Simulation summary

formula & symmetry & experimental value & theory & enthalpy of formation [eV per atom] \\
\hline
NiAs-type FeSb & P6$_{3}$/mmc, No. 194 & formation enthalpy = -10 kJ/mol & r²SCAN & 0.1 \\
lithium magnesium germanide Li$_{15}$Mg$_{4}$Ge & P4/mmm, No. 123 & - & r²SCAN+rVV10 & -0.1 \\
MnIrO4 & I41md & - & r²SCANh & -1.4 \\
Mn16SnSi15O48 & P1 & - & r²SCAN+U & -2.6 \\
Ba16FeGe15Si16 & R3 & - & r²SCANh & -0.5 \\
scandium hafnium nitride Sc$_{3}$Hf$_{5}$N$_{8}$ & R$\bar{3}$m, No. 166 & - & r²SCAN & -2.1 \\
intermetallic PuAg$_{2}$ & P6/mmm, No. 191 & - & r²SCAN & -0.2 \\
intermetallic MgPd$_{3}$Ga$_{2}$ & P$\bar{3}$m1, No. 164 & - & r²SCAN & -0.7 \\
ruthenium silicide Ru$_{2}$Si$_{3}$ & Pbcn, No. 60 & - & r²SCANh & -0.7 \\
Ag3SnP7 & P21/m & - & r²SCAN & -0.1 \\
lutetium gallium aluminum oxide LuGa$_{28}$Al$_{3}$O$_{48}$ & P1, No. 1 & - & r²SCANh & -2.3 \\
Y3CuO6 & P-1 & - & r²SCAN+U & -3.1 \\